| Compound | Symmetry | Case | Method | Remark | Result |
|---|---|---|---|---|---|
| gaseous MeCp | - | name: methylcyclopentadienyl radical | G0W0@ωB97X-D3(BJ)//ωB97X-D3(BJ) | not checked against measurements | binding energy of the occupied level numbered 7 from the HOMO, degenerate sets counted once 13.0 eV; binding energy of the occupied level numbered 8 from the HOMO, degenerate sets counted once 13.8 eV; binding energy of the occupied level numbered 9 from the HOMO, degenerate sets counted once 14.6 eV; binding energy of the occupied level numbered 10 from the HOMO, degenerate sets counted once 14.8 eV; binding energy of the occupied level numbered 11 from the HOMO, degenerate sets counted once 14.9 eV; binding energy of the occupied level numbered 12 from the HOMO, degenerate sets counted once 16.7 eV |
| an extra Co atom in amorphous AlN | - | charge 0, mean over cells' lowest sites | DFT (r2SCAN) | this method missed its lab check; a learned potential made the glass | NN distance around Co 1.90 Å |
| reaction SiH2Cl2* → SiHCl2* + H* on Si-terminated MnP-type RhSi(011) (axes b < a < c) precovered with 4.4 PF3 per nm² | - | lateral cell area: 1.58 nm² | RPBE//rev-vdW-DF2 | it binds differently on the clean surface | difference in gas-referenced transition-state energy between the covered and clean surfaces (covered − clean) 1.38 eV |
| zircon (ZrSiO4) | - | lanthanum on the zirconium site complexed with an oxygen vacancy, charge -2, spin 1/2, about Cs symmetry, nucleus: Zr with 7 O at 2.13 to 2.32 Å, with the most spin | hybrid DFT (HSE06) | hardly checked against measurements for such a metal; much of the isotropic part may be the PAW potential's error; the isotropic part is numerically unsure by about 3 MHz; the orbital term is left out, and may be large; the isotropic part lacks core polarization | smallest-magnitude principal value of the ⁹¹Zr hyperfine tensor 6.57 MHz; ⁹¹Zr hyperfine interaction tensor eigenvalue of second-largest magnitude 30.2 MHz; ⁹¹Zr hyperfine interaction tensor eigenvalue of greatest magnitude -39.3 MHz |
| amorphous In-Ga oxide (In:Ga = 1:5) | - | O atom (bonded to 3 Ga; 2.98 Å from the defect) at an O vacancy holding one H (charge -1; as H on metal; the missing O was bonded to 3 Ga; nearest metals Ga at 1.9 Å, Ga at 2.1 Å, Ga at 2.2 Å, Ga at 3.2 Å and Ga at 3.3 Å) | DFT (r2SCAN) | not checked against measurements; a learned potential made the glass; metals trap two of the electrons, and in HSE06 such forms are almost never as stable as charge +1; without the cell's charged background, about 0.2 eV higher per unit of positive charge; with the core hole its sign may differ | O 1s BE shift (initial state only) vs. mean O BE of the defect-free film -0.86 eV; initial-state O 1s core-level binding energy shift relative to the same atom in the defect-free structure -0.11 eV |
| an adlayer of cod on Rh(100) | - | 1.16 nm² cell, cod: 1,5-cyclooctadiene | rev-vdW-DF2 | lies above a mixture of thinner and denser layers in rev-vdW-DF2 | WF at 2.6 per nm² 3.99 eV; mean Bader partial charge summed over each adsorbate, at 2.6 adsorbates per square nanometer -0.19 e |
| galena (PbS) | - | sodium on the lead site | DD-RSH-CAM | - | distance between Na and its nearest neighbor S in the -1 charge state 2.97 Å; sodium displacement from the lattice site in the -1 charge state 0.00 Å |
| vapor-phase ligand metathesis of BBr(CH3)2 with Al(CH3)3 giving B(CH3)3 and Al(CH3)2Br | - | - | PW6B95-D3(BJ)//ωB97X-D3(BJ) | not checked against measurements | ΔHr(T = 298 K) -85.0 kJ mol⁻¹ |
| hydroxylated w-ZnO(0001) with a bridging OH coverage of 5.6 nm⁻² | - | Cl atom (in ClH2Si; bonded to Si) of reacted SiH2Cl2 (split into ClH2Si (on O) and Cl (on Zn)), surface concentration Γ = 0.92 nm⁻² | HSE06 ΔSCF on r2SCAN+rVV10 geometries | its lab check passed, but had no case like this; the slab has an unscreened polarization field; the slab's own field lowers the top's lines by roughly 0.2 eV against the substrate's; other products may be lower | Cl 2p3/2 binding energy (referenced to the vacuum level of the adsorbate-free surface, calibrated to one measured line) 203.13 eV |
| uncovered (111) face of palladium | - | C atom (bonded to O and 2 C, and to Pd of the surface; C-O 1.34 Å, C-C 1.43 to 1.49 Å, C-surface Pd 2.23 Å) of intact adsorbed acetylacetone (enol), surface concentration Γ = 0.95 nm⁻² | r2SCAN+rVV10 | - | vertical position with respect to the top non-H surface atom prior to adsorption 2.3 Å |
| cation-codoped polar orthorhombic ZrO2 containing Ba (3.12% of cation sites) and W (3.12% of cation sites) | - | σ = 0, Zr30BaWO64 SQS (one configuration), monodomain, direction 1 = longest axis, direction 3 = +P defined from the fluorite structure | hybrid DFT (HSE06) | not checked against measurements | second-order elastic constant C44 79 GPa; second-order elastic constant C55 50 GPa; second-order elastic constant C66 94 GPa |
| InAl3P4 | P-43m | interstitial B, an ordered alloy | G0W0@r2SCAN + r2SCAN relaxation energies | a lower state may be missing; a charge may not be stable; the host's gap may be too narrow; not converged with the cell's size; not checked against measurements | (1+/2+) double donor level above the valence band 0.49 eV |